{"formula": "hexagonal diamond elemental silicon", "case": "+3% (0001) biaxial strain", "xc": "HSE06", "calculated direct band gap [eV]": 1.167, "lab value": "unstrained Si (diamond, Fd-3m): smallest direct gap = 3.3 eV (300 K)"}
{"formula": "TiS2 (titanium disulphide)", "case": "2D slab", "xc": "PBEsol", "workfunction [eV]": 5.7}
{"formula": "cubic GeTe", "sg": "Fm-3m", "xc": "HSE06", "remark": "doubtful: the step to a band edge, which was taken from another method's bands, may not hold here", "calculated energy gap [eV]": 0.5, "lab value": "GeTe (amorphous): optical gap = 0.52 eV (298 K, photon energy where absorption coefficient is 100 cm-1)"}
{"formula": "pyrite-type palladium disulfide", "xc": "PBEsol", "volumetric mass density [g/cc]": 5.659, "⟨dNN⟩ [angstrom]": 2.194, "length of lattice vector a [angstrom]": 5.850, "S-site bond length averaged over the 4 nearest neighbours [angstrom]": 2.372, "lab value": "PdS2 (phase not stated): density = 4.92 g/cm³ (phase prepared at 63 kbar, 1450 C, pycnometry)"}
{"formula": "manganese nickel gallium nitride (Mn2NiGaN)", "sg": "No. 123", "case": "+5.4% shear deformation between [001] and [100]", "xc": "r2SCAN", "mean density of states in a window of roughly ±0.2 eV centred on EF [states/eV per atom]": 0.625, "electron spin polarization in an energy window around EF [%]": -18.33, "max. atomic spin moment ms [μ_B]": 2.876}
{"formula": "barium niobium tin selenide (Ba2NbSnSe6)", "sg": "No. 123", "xc": "PBE", "V/N [Å3/atom]": 30}
{"formula": "TiWO5", "sg": "Pmn21", "xc": "MACE-MPA-0 (machine-learned potential)", "lowest zone-center optical phonon frequency (negative if imaginary) [cm-1]": 35.92}
{"formula": "L12 TaCo3", "sg": "Pm-3m", "case": "+0.75% biaxial strain in the (110) plane", "xc": "EAM (force field)", "elastic strain energy [meV/atom]": 1.611, "direction-averaged in-plane stress σip (positive for tension) [GPa]": 2.778}
{"formula": "SnGe2SiO8", "sg": "No. 5", "case": "-3% (100) biaxial strain", "xc": "HSE06@PBE", "calculated direct band gap [eV]": 4.720}
{"formula": "CsLuC2O6", "sg": "No. 15", "case": "uniaxial strain ε = +2% along [100]", "xc": "r2SCAN", "remark": "doubtful", "directional harmonic mean hole mass ⟨1/mh*⟩⁻¹ [m_e]": 2.963}
{"formula": "GdIr3", "sg": "R-3m", "xc": "PET-OMat-S (machine-learned potential)", "elastic tensor component C11 [GPa]": 271.5, "elastic tensor component C12 [GPa]": 189.3, "elastic tensor component C13 [GPa]": 129.7, "elastic tensor component C33 [GPa]": 344.5, "elastic tensor component C44 [GPa]": -24.72}
{"formula": "barium lead zirconium oxide (BaPbZr2O6)", "sg": "No. 123", "case": "3 GPa", "xc": "SevenNet-0+D3(BJ) (machine-learned potential)", "V/N [Å3/atom]": 15}
{"formula": "GaPO4 (gallium(III) phosphate)", "sg": "No. 82", "xc": "r2SCAN", "effective mass of electrons [m_e]": 0.54}
{"formula": "TiSiN2O", "sg": "No. 9", "xc": "PBEsol", "V/N [Å3/atom]": 14}
{"formula": "Nb4VC5", "sg": "R-3m", "xc": "PBEsol", "mean density of states in a window of roughly ±0.2 eV centred on EF [states/eV per atom]": 0.423}
{"formula": "zirconium molybdenum nitride (ZrMo3N4)", "sg": "No. 12", "xc": "PBEsol", "remark": "without LO-TO splitting", "highest Γ-point phonon frequency [cm-1]": 650}
{"formula": "CrBr2 (chromous bromide)", "sg": "No. 136", "xc": "PBE", "max. atomic spin moment ms [μ_B]": 3.598}
{"formula": "lithium silver phosphide (Li2AgP)", "sg": "No. 194", "case": "4.5 GPa", "xc": "r2SCAN", "mean density of states in a window of roughly ±0.2 eV centred on EF [states/eV per atom]": 0.065}
{"formula": "L10 FeNi", "case": "+1% (001) biaxial strain", "xc": "AM05", "lowest zone-center optical phonon frequency (negative if imaginary) [cm-1]": 206.4}
{"formula": "strontium zinc germanide (SrZn2Ge2)", "sg": "No. 139", "xc": "r2SCAN", "V/N [Å3/atom]": 20}
{"formula": "Be2InN2Cl", "sg": "P-6m2", "xc": "PBE", "calculated energy gap [eV]": 0.8}
{"formula": "Sn2AsBr", "sg": "No. 31", "case": "+2% (010) biaxial strain", "xc": "rev-vdW-DF2", "directional harmonic mean hole mass ⟨1/mh*⟩⁻¹ [m_e]": 0.388, "elastic strain energy [meV/atom]": 3.473, "direction-averaged in-plane stress σip (positive for tension) [GPa]": 0.946}
{"formula": "GeMoP2F4", "sg": "No. 38", "xc": "PET-MAD-S 1.6+D3(BJ) (machine-learned potential)", "E_f [eV/atom]": -1.2}
{"formula": "ordered Ge0.25Si0.75C", "sg": "No. 8", "case": "+3% shear deformation between [001] and [010]", "xc": "PBEsol", "calculated energy gap [eV]": 2.0}